formula & case & method & remark & outward E_kin of GaF after escape (estimate for 11.17 eV recoil) [eV] & outward E_kin of GaF after escape (estimate for 12.15 eV recoil) [eV] \\
\hline
GaN(10-10) terminated by one F per surface Ga atom and one H per surface N atom & recoil ejection of GaF from the surface, kick along the outward normal to the group GaF as a whole, which has 3 Ga-N bonds to the surface and whose Ga lies 1.60 Å below the highest atom, 0.99 nm² cell at 0 K & r²SCAN molecular dynamics & not checked against measurements & 0.68 & 1.93 \\